## Ag₂F₅Zn (space group Cmcm), (001) surface, 10.6 Å thin film
MS-B86bl results
remark: doubtful: it includes the strain energy of another functional's geometry
γ_surf: 0.04 J/m2

## BaMg2Au (space group R3m), (11-20) surface, 4.8 Å film
AM05 results
E_vac − EF: 1.67 eV

## M'-LuO₄Ta, Nb atom occupying a Lu lattice site (Nb_Lu), substituted fraction x = 1/4
DFT-PBEsol results
remark: doubtful: it relaxed to a cell whose proportions differ from the given one's by over 8%
substitution energy E_sub: 5.04 eV

## Hf3Se4Te2 (space group C2/m), neutral Hf vacancy (next to 6 Se), 27-atom cell
HSE06+D3(BJ) results
calculated largest gap near EF: 0.591 eV
calculated HOMO-LUMO gap: 0.000 eV

## ZrGa2-type Al₂Ti
DFT-PBEsol results
density of electronic states g(E) within roughly 0.4 eV on either side of the Fermi level: 0.490 states/eV per atom

## Au₄Ca₃In₂Zn₂ (space group P3̄m1), neutral In on the Au site (In_Au) (3-fold site), 33 atoms per supercell, pure elements as reference
N12 results
remark: doubtful: it includes the strain energy of another functional's geometry
formation enthalpy: 0.63 eV

## MoPdTa₂ (space group P4/mmm), (110) surface, 11.4 Å thin film
r2SCAN+SOC results
E_vac − EF: 4.61 eV

## Al₂Ge₄La₃ (space group C2/m)
vdW-DF-cx results
density of electronic states g(E) within roughly 0.4 eV on either side of the Fermi level: 0.500 states/eV per atom

## BaNpO₈P₂ (space group C2/c)
DFT-PBEsol results
a-axis length: 12.51 angstrom
unit cell dimension b: 5.384 angstrom
cell parameter along the c axis: 9.448 angstrom

## GeNi₃ (space group I4/mmm)
DFT-r2SCAN results
mean atomic volume: 11.0 Å3/atom

## CGe₃Si₂ (space group P3m1), (112̄0) surface, 9.3 Å thin film
BEEF-vdW results
remark: doubtful: it includes the strain energy of another functional's geometry
γ_surf: 0.83 J/m2

## Mo₂N₃Nb (space group P6₃22)
PET-MAD-S 1.6 (machine-learned potential) results
ΔHf: -0.74 eV per atom

## AsGa₃InN₃ (space group Cm), (010) surface, 8.7 Å thin film
DFT-HSE06 results
IP: 5.33 eV

## HgS₂Zr (space group C2/c), (100) surface, 6.2 Å thin film
DFT-r2SCAN results
E_vac − E_CBM: 4.35 eV

## antifluorite Mg₂Si, Sn atom occupying a Si lattice site (Sn_Si), substituted fraction x = 1/16
rev-vdW-DF2 results
remark: doubtful: it includes the strain energy of another functional's geometry
substitution energy E_sub: 0.09 eV

## Ti2RuNiBi2 (space group I-42d)
DFT-PBEsol results
ΔHf: -0.31 eV per atom